CuLi5S8Sb2 (P1)
functional: r2SCAN meta-GGA
remark: doubtful
directionally averaged hole effective mass (harmonic mean): 1.409 m₀

Nb2Rh9Zn (P4/mmm), neutral Zn antisite on the Nb site, 48-atom host supercell, chemical potentials taken from the elemental phases
functional: r2SCAN+SOC
remark: doubtful: it includes the strain energy of another functional's geometry
formation enthalpy: 1.8 eV

Al2GaN4Sc (Pm)
functional: DFT-LDA
remark: doubtful: it includes the strain energy of another functional's geometry
formation energy: -1.5 eV per atom

PtS (P42/mmc)
functional: r2SCANh+SOC
calculated maximum bandgap in the neighbourhood of the Fermi energy: 1.371 eV
calculated occupied-unoccupied gap: 1.371 eV
observed: optical gap = 0.8 eV (298 K)

Ag7Pt3, slab model of the (110) surface, film thickness ~9 Å, {111}-oriented with respect to the parent cubic axes, Hg in place of the outermost Ag
functional: DFT (PBEsol)
remark: doubtful
density of states within about 0.2 eV of the Fermi energy: 0.513 states/eV per atom

CaHfN2 (R-3m)
functional: HSE06 hybrid DFT
calculated band-gap energy: 1.5 eV

L21 AlCo2Nb, substitutional Cd impurity at the Co site, 25% Cd doping
functional: DFT (PBEsol)
density of states within about 0.4 eV of the Fermi energy: 0.716 states/eV per atom
spin polarization near the Fermi level: -15.03 %
total spin magnetic moment of the cell: 1.819 μ_B
maximum local spin moment: 0.940 μ_B

Cd3HgS2Te2 (P3m1), (11-20) face, t_film = 4.4 Å
functional: r2SCAN meta-GGA
EA: 3.4 eV